Computed values

An O atom (neighbours Ga at 1.82 Å (which has 4 O), Zn at 1.95 Å (4 O), Ga at 2.01 Å (4 O); 2.88 Å from the defect) at an O vacancy (charge 0; the missing O was bonded to 3 Ga; nearest metals Ga at 1.5 Å, Ga at 1.5 Å, Ga at 2.0 Å, Ga at 3.2 Å and Zn at 3.3 Å) in amorphous Ga-Zn oxide (Ga:Zn = 5:1) was studied in HSE06 ΔSCF on r2SCAN geometries (remark: not checked against measurements; a learned potential made the glass), where its ΔBE(O 1s) relative to the O mean in the defect-free film equals -0.88 eV.